First-principles data

| Formula | Symmetry | Method | Remark | Heat of formation [eV/atom] |
|---|---|---|---|---|
| cubic BaGa2O4 | Fd-3m | MACE-MPA-0 (machine-learned potential) | - | -2.0 |
| trigonal NiPt7Sn8 | P-3m1 | BEEF-vdW | doubtful: it includes the strain energy of another functional's geometry | -0.5 |